Simulation summary

MgCrTi(PO4)3 (space group R3c) was studied in r²SCAN+U and HSE06, where its highest longitudinal piezoelectric constant e equals 0.19 C/m², its maximum longitudinal piezoelectric strain coefficient equals 1.2 pC/N, its max. shear d coefficient equals 2.3 pC/N, its magnitude of the hydrostatic piezoelectric strain constant equals 0.6 pC/N, its maximum longitudinal g coefficient equals 14.1 mV m/N and its highest thickness coupling coefficient k_t² equals 0.2 %.

BiCrSnO6 (space group P42nm) was studied in r²SCAN+U and HSE06, where its highest longitudinal piezoelectric constant e equals 0.08 C/m², its maximum longitudinal piezoelectric strain coefficient equals 0.4 pC/N, its max. shear d coefficient equals 0.6 pC/N, its magnitude of the hydrostatic piezoelectric strain constant equals 0.2 pC/N, its maximum longitudinal g coefficient equals 4.0 mV m/N and its highest thickness coupling coefficient k_t² equals 0.0 %.

Within r²SCAN, Ga3Cu3SiSe8 (space group P-4, no. 81) is found to have a highest longitudinal piezoelectric constant e of 0.03 C/m², a maximum longitudinal piezoelectric strain coefficient of 0.4 pC/N, a max. shear d coefficient of 1.6 pC/N, a magnitude of the hydrostatic piezoelectric strain constant of 0.0 pC/N, a maximum longitudinal g coefficient of 4.0 mV m/N and a highest thickness coupling coefficient k_t² of 0.0 %.

AlSe (aluminum monoselenide) (space group P-6m2, no. 187) was studied in r²SCAN+rVV10 and r²SCAN, where its highest longitudinal piezoelectric constant e equals 0.10 C/m², its maximum longitudinal piezoelectric strain coefficient equals 1.3 pC/N, its max. shear d coefficient equals 2.7 pC/N, its magnitude of the hydrostatic piezoelectric strain constant equals 0.0 pC/N, its maximum longitudinal g coefficient equals 17.0 mV m/N and its highest thickness coupling coefficient k_t² equals 0.1 %.

Cd2Zn2Te3Se (space group C2) was studied in r²SCAN+rVV10 and r²SCAN, where its highest longitudinal piezoelectric constant e equals 0.08 C/m², its maximum longitudinal piezoelectric strain coefficient equals 1.4 pC/N, its max. shear d coefficient equals 2.5 pC/N, its magnitude of the hydrostatic piezoelectric strain constant equals 0.3 pC/N, its maximum longitudinal g coefficient equals 15.3 mV m/N and its highest thickness coupling coefficient k_t² equals 0.1 %.

Within r²SCAN, ZnCdSeS (space group P3m1, no. 156) is found to have a highest longitudinal piezoelectric constant e of 0.33 C/m², a maximum longitudinal piezoelectric strain coefficient of 8.5 pC/N, a max. shear d coefficient of 15.9 pC/N, a magnitude of the hydrostatic piezoelectric strain constant of 0.6 pC/N, a maximum longitudinal g coefficient of 94.1 mV m/N and a highest thickness coupling coefficient k_t² of 1.5 %.

Within r²SCAN, wurtzite-stannite HgCu2GeS4 (space group Pmn21, no. 31) is found to have a highest longitudinal piezoelectric constant e of 0.37 C/m², a maximum longitudinal piezoelectric strain coefficient of 4.2 pC/N, a max. shear d coefficient of 10.2 pC/N, a magnitude of the hydrostatic piezoelectric strain constant of 1.0 pC/N, a maximum longitudinal g coefficient of 33.0 mV m/N and a highest thickness coupling coefficient k_t² of 0.8 %.

Within r²SCAN, Ga2Se2S (space group Cc, no. 9) is found to have a highest longitudinal piezoelectric constant e of 0.27 C/m², a maximum longitudinal piezoelectric strain coefficient of 4.9 pC/N, a max. shear d coefficient of 9.0 pC/N, a magnitude of the hydrostatic piezoelectric strain constant of 4.7 pC/N, a maximum longitudinal g coefficient of 46.3 mV m/N and a highest thickness coupling coefficient k_t² of 0.7 %.

FeYSbO6 (space group P312, no. 149) was studied in r²SCAN+U and PBEsol+U, where its highest longitudinal piezoelectric constant e equals 0.42 C/m², its maximum longitudinal piezoelectric strain coefficient equals 3.4 pC/N, its max. shear d coefficient equals 6.9 pC/N, its magnitude of the hydrostatic piezoelectric strain constant equals 0.0 pC/N, its maximum longitudinal g coefficient equals 20.6 mV m/N and its highest thickness coupling coefficient k_t² equals 0.4 %.